Calculated properties

Crystal  Case  Method  Remark  Greatest depth of the Xe (below the host's highest atom, negative above it) [Å]  Closest approach of the projectile to any Pt atom [Å]  Greatest recoil energy of any of the slab's Pt atoms [eV]
clean Pt(111)  one impact of a neutral 4 eV Xe atom, incident at 45° from the normal, on a line that passes 1.61 Å from Pt at the top and 0.84 Å from Pt at the top, slab at 0 K  r²SCAN molecular dynamics  one trajectory, not a mean  -2.18  2.28  0.67